DFT results

When silicon-site lithium (Li_Si) in cubic ruthenium monosilicide in Pm-3m, #221 (chemical-potential range limited by precipitation of the pure elements or by vacancies forming spontaneously, without other compounds as competing phases) is calculated with optB86b-vdW on r2SCAN geometries (remark: not checked against measurements; may not be converged with the cell's size), the solution energy of Li under Ru-rich conditions, relative to bulk Li is -1.30 eV and the solution energy of Li under Si-rich conditions, relative to bulk Li is -0.70 eV.

We ran DD-r2SCAN on zinc-site ruthenium (Ru_Zn) in wurtzite zinc oxide in P63mc, #186 (total magnetic moment 4 μB for q = +2 and 5 μB for q = +1, metastable configuration at q = +2) and found that its generalised configuration coordinate offset ΔQ between the +2 and +1 charge states is 7.36 amu^½ Å and its peak atomic displacement for the +2/+1 charge-state pair is 0.91 Å.

We ran HSE06 on silicon-site magnesium (Mg_Si) in 3C-silicon carbide (μ_tot(q = +1) = 3 μB, μ_tot(q = 0) = 2 μB) and found that its generalised configuration coordinate offset ΔQ between the +1 and 0 charge states is 0.77 amu^½ Å and its peak atomic displacement for the +1/0 charge-state pair is 0.06 Å.

We ran RPBE//r2SCAN+rVV10 on the etch step Cl2(g) → Cl (on a further Ge) + Cl (on a further Ge), with the surface's Ge-Ge and Ge-Ge parted, and Ge-H formed (the first reaction of Cl2 near the Ge-Ge back bond of (*Ge)2GeCl2; once the site has reacted with 1 HCl) on Ge(111) surface with each topmost Ge atom bonded to one H atom (A_cell = 1.25 nm²) (remark: r2SCAN+rVV10 missed its lab check on barriers; a lower path may exist; another bond may react more easily) and found that its energy barrier from the adsorbed reactants to the transition state is 0.58 eV, its transition state energy ETS referenced to the free reactants is 0.78 eV, its reverse activation barrier is 1.19 eV and its Ea,overall (largest value of later-state energy minus earlier-state energy) is 0.78 eV.

When As on N's site in wurtzite InN in P63mc (neutral, 1e20 defects/cm³, averaged over directions) is calculated with PBEsol (partly with r2SCAN force constants) + T-matrix and Boltzmann transport (remark: the same calculation in r2SCAN missed its lab check; the host's gap nearly or wholly closes in this functional), the phonon thermal conductivity at room temperature with mean free paths limited to 20 nm by boundary scattering is 9.28 W m⁻¹ K⁻¹, the phonon thermal conductivity at room temperature with mean free paths limited to 100 nm by boundary scattering is 19.8 W m⁻¹ K⁻¹ and the phonon thermal conductivity at room temperature with mean free paths limited to 1000 nm by boundary scattering is 35.5 W m⁻¹ K⁻¹.

We ran RPBE on a Pd adatom on Ir(100) (remark: the same calculation in r2SCAN+rVV10 missed its lab check on barriers) and found that its hopping barrier along the easiest diffusion direction is 0.737 eV and its adatom–substrate atom exchange barrier is 1.321 eV.

When an O atom (bonded to 3 In and 1 Zn; 2.93 Å from the defect) at interstitial H (charge -1; as H on metal; nearest metals In at 1.9 Å, In at 2.0 Å, Zn at 2.7 Å, In at 3.2 Å and In at 3.4 Å) in amorphous In-Zn-O with In:Zn = 5:1 is calculated with r²SCAN (remark: not checked against measurements; a learned potential made the glass; usually not the lowest form at this charge; without the cell's charged background, about 0.2 eV higher per unit of positive charge; with the core hole its sign may differ), the ΔEB(O 1s, initial state) with respect to the pristine-film O average is -0.54 eV and the ΔEB(O 1s, initial state) with respect to the same site in the defect-free cell is -0.09 eV.

When I trapped at a vacancy of Pt in PtAl2 in Fm-3m (I next to 8 Al, including the vacancy's formation, I taken from I2 gas, removed Pt referred to the pure element) is calculated with PBEsol on rescaled r2SCAN geometries (remark: not checked against measurements), the E_sol (no ZPE) is 2.98 eV and the solution energy with zero-point vibrational energy (ZPVE) evaluated at the r2SCAN level is 2.99 eV.

When an In atom (bonded to 6 O; 3.26 Å from the defect) at an O vacancy holding two H (charge 0; as two H on metals; the missing O was bonded to 4 In; nearest metals In at 2.2 Å, In at 2.3 Å, In at 2.4 Å, In at 2.8 Å and Zn at 3.0 Å) in In-Ga-Zn oxide (amorphous, 2:1:3 metal atomic ratio) is calculated with r²SCAN (remark: not checked against measurements; a learned potential made the glass; with the core hole its sign may differ), the ΔEB(In 1s, initial state) with respect to the pristine-film In average is 0.05 eV and the ΔEB(In 1s, initial state) with respect to the same site in the defect-free cell is 0.30 eV.

When Sn_Zr substitutional defect in amorphous Ni50Zr50 (unweighted average over sites) is calculated with r²SCAN (remark: not checked against measurements; a learned potential made the glass; only 2 sites gave a value), the substitutional formation energy referenced to bulk Sn and bulk Zr is -0.64 eV.

We ran rev-vdW-DF2 on Ru(CO)4 adsorbed on the Al-terminated RuAl(100) surface precovered with 14.9 Al atoms/nm² (slab cell with a surface area of 1.07 nm²) (remark: the layer is metastable) and found that its net charge of the adsorbed species by Bader analysis is -3.79 e, its change in work function due to adsorption is 0.34 eV and its highest harmonic wavenumber of the adsorbate is 2012 1/cm.

We ran PBEsol + Landauer transport on Mo substituting for Cu at the (112)[1-10] symmetric tilt grain boundary in θ-CuAl2 (with 1.21 solute atoms per square nanometre) (remark: the same calculation in r2SCAN missed its lab check on pure metals' clean boundaries; may include another fault beside the boundary; a lower structure may exist; may not be converged) and found that its change in specific resistance relative to the clean grain boundary is 0.325 fΩ m², its Sharvin-corrected specific resistance is 0.841 fΩ m², its mean electron reflectivity is 46.4 % and its Landauer conductance per unit cross-sectional area is 0.5514 ×10¹⁵ S/m².

We ran r²SCAN on a Ga atom (bonded to 5 O; 3.33 Å from the defect) at an O vacancy holding one H (charge -1; as H on metal; the missing O was bonded to 4 Zn; nearest metals Zn at 1.7 Å, Zn at 2.0 Å, Zn at 2.3 Å, Zn at 2.7 Å and Zn at 3.3 Å) in amorphous Ga-Zn-O with Ga:Zn = 1:2 (remark: such values missed their lab check; a learned potential made the glass; it may ionize in a larger cell; metals trap two of the electrons, and in HSE06 such forms are almost never as stable as charge +1; includes a lasting rearrangement of the glass; the sign means little, as η is near 1) and found that its ⁷¹Ga C_Q is 24.2 MHz and its quadrupole asymmetry parameter η is 0.94.

We ran HSE06 on Hg on Si's site in β-Si3N4 in P63/m (charge 0, spin 1, about Cs symmetry, nucleus: N with 3 Si at 1.72 to 1.73 Å, 4.79 Å from the atom with the most spin, mean of 2 alike) and found that its atomic p spin population ρp (PAW sphere) is 0.043 electrons.

We ran PBEsol on HSE06 geometries on an O vacancy with 2 La in place of Zr and Hf beside it (charge 0; 0.8 Å into the orthorhombic Hf0.5Zr0.5O2 from the interface; nearest its centre are La at 1.6 Å, O at 1.7 Å and La at 1.9 Å) in a stack of orthorhombic Hf0.5Zr0.5O2(100) slab supported on non-crystalline SiO2 (remark: atoms' shifts narrowly missed their lab check; one small model of the interface; the alloy is an ordered stand-in) and found that its initial-state O 1s BE shift due to the defect for the atom with the 3rd highest of 3 distinct values 3.3 Å from its center is -0.37 eV, its initial-state ΔBE(O 1s) due to the defect (single atom, 2nd highest ΔBE of 3 site types 3.3 Å from defect center) is -0.18 eV, its defect-induced chemical shift of the oxygen 1s binding energy (initial state, one atom, highest value among 3 environments at 3.3 Å from the defect centre) is 0.00 eV, its Si 2p ΔBE due to the defect (initial state, single atom, r = 3.3 Å from the defect centre) is 0.16 eV, its O 1s ΔBE due to the defect (initial state, single atom, r = 3.4 Å from the defect centre) is 0.22 eV and its O 1s ΔBE due to the defect (initial state, single atom, r = 3.5 Å from the defect centre) is -0.20 eV.

When F on O's site in amorphous Ga-Zn oxide (Ga:Zn = 2:1) (mean over 6 sites with 3 Ga around the replaced O) is calculated with HSE06 (remark: a learned potential made the glass; not checked against measurements), the (+/-) defect level below the bottom of the conduction band is -0.08 eV.

When the reaction Cu(acac)2(g) + chd(g) → Cu(s) + Hacac(g) + C6H6(g) + CH3C(CH2)OH(g) + CH2CO(g) (Hacac: acetylacetone (enol), acac: acetylacetonate, chd: 1,3-cyclohexadiene) is calculated with optB88-vdW//rev-vdW-DF2 (remark: this method missed its lab check, putting depositions too far uphill), the electronic energy change of the reaction, ΔE is 0.57 eV, the Gibbs free energy change at 200 °C for gaseous reactants and products each at 1 bar is -1.14 eV, the Gibbs free energy change at 300 °C for gaseous reactants and products each at 1 bar is -1.45 eV and the Gibbs free energy change at 400 °C for gaseous reactants and products each at 1 bar is -1.77 eV.

When an O atom (bonded to 2 In and 1 Zn; to 2 In and 2 Zn without the defect; 3.05 Å from the defect) at interstitial H (charge -1; as a hydroxyl; nearest metals Zn at 2.5 Å, Zn at 2.5 Å, In at 2.7 Å, Zn at 2.7 Å and Zn at 2.8 Å) in amorphous In-Ga-Zn oxide (In:Ga:Zn = 1:1:4) is calculated with LAK on r2SCAN geometries (remark: such values missed their lab check; a learned potential made the glass; metals trap two of the electrons, and in HSE06 such forms are almost never as stable as charge +1; includes a lasting rearrangement of the glass), the nuclear quadrupole coupling constant C_Q of ¹⁷O is 4.46 MHz.

When an O atom (bonded to 2 Ga; 3.20 Å from the defect) at an O vacancy holding two H (charge 0; as two H on metals; the missing O was bonded to 3 Ga; nearest metals Ga at 1.9 Å, Ga at 1.9 Å, Ga at 2.1 Å, Ga at 3.1 Å and Ga at 3.6 Å) in amorphous In-Ga oxide (In:Ga = 1:5) is calculated with r²SCAN (remark: not checked against measurements; a learned potential made the glass; with the core hole its sign may differ), the ΔEB(O 1s, initial state) with respect to the pristine-film O average is -0.28 eV and the ΔEB(O 1s, initial state) with respect to the same site in the defect-free cell is 0.12 eV.

We ran ωB97M-V/SMD//B3LYP-D4 on the first transition state in the aqueous cleavage of the Mo-O bond of MoO2(OH)-OMoO2OH (a cluster model of MoO3) by HF (1 further explicit water, etchant at 1 mol/L, a path on which the metal first binds the new group; at this point: Mo-F forms and H transfer) and found that its Wiberg bond order between the central Mo and the leaving O is 0.76, its central Mo atomic charge (IAO) is 1.95 e and its leaving-oxygen IAO charge is -0.79 e.

We ran r2SCAN with a full core hole on an O atom (neighbours Ga at 1.90 Å (which has 4 O), In at 2.09 Å (5 O), In at 2.22 Å (6 O), In at 2.43 Å (6 O); 2.0 Å from the defect) at an O vacancy (charge +2; the missing O was bonded to 2 In and 1 Ga; nearest metals Ga at 1.7 Å, In at 2.1 Å, In at 2.3 Å, In at 3.2 Å and Ga at 3.3 Å) in In-Ga-Zn oxide (amorphous, 3:1:1 metal atomic ratio) (broadening width 1 eV, energies corrected to reproduce the experimental peak in ZnO) (remark: such values missed their lab check; a learned potential made the glass) and found that its X-ray absorption onset E_onset at the O K edge (0.25 Mb criterion) is 532.04 eV, its center of gravity of the O K-edge absorption from 528 to 548 eV is 538.26 eV, its photon energy of the 1st of 2 absorption maxima at the oxygen K edge is 534.4 eV and its energy of the 2nd of 2 peaks in the O K-edge XANES is 538.7 eV.

When the phosphorus–fluorine complex (P_Si–F_O) in zircon-type ZrSiO4 (charge -1, spin 1/2, about C1 symmetry, nucleus: O with 1 P at 1.65 Å and 2 Zr at 2.18 to 2.24 Å, 4.21 Å from the atom with the most spin) is calculated with HSE06 (remark: this charge is never the stable one), the smallest-magnitude principal value of the ¹⁷O hyperfine tensor is -20.5 MHz, the ¹⁷O A-tensor eigenvalue of intermediate magnitude is -20.6 MHz, the principal component of A(¹⁷O) with the largest absolute value is -26.3 MHz and the core spin-polarisation contribution to A_iso(¹⁷O) is 1.05 MHz.

We ran r2SCAN with semicore states on a Ga atom (bonded to 4 O at 1.83 to 1.89 Å) in amorphous In-Ga-Zn oxide (In:Ga:Zn = 1:3:2) (defect-free, quenched sample 6) (remark: such values missed their lab check; a learned potential made the glass; the sign means little, as η is near 1) and found that its ⁷¹Ga C_Q is -15.4 MHz.

When a C atom (in C6H18N3Zr; bonded to 3 H and N; one of 6 alike) of the adsorbed product of the step N-H* + Zr(NMe2)4 → N-Zr(NMe2)3* + HNMe2 on α-cristobalite SiO2(101) with a surface NH2 density of 4.9 nm⁻² (θ = 0.61 nm⁻²) is calculated with r2SCAN on r2SCAN+rVV10 geometries (remark: one of several forms of this termination; the surface is metastable, as it has a lower form; the product may have lower forms), the ground-state q_Bader(C) is 0.37 e, the Bader charge on core-ionised C, counting the hole's positive charge is -0.77 e, the adsorbate Bader electron gain in the core-hole state (overstates charge transfer) is 0.09 and the initial-state C 1s CLS range over like atoms (max − min) is 0.26 eV.